When an O atom (bonded to 2 In and 1 Zn at 1.96 to 2.07 Å) in InGaZnO4 (amorphous, quench rate = 3 K/ps) (melt-quench model no. 4, without defects) is calculated with r²SCAN with semicore states (remark: such values missed their lab check; a learned potential made the glass), the ¹⁷O quadrupole coupling constant (C_Q) is 4.32 MHz.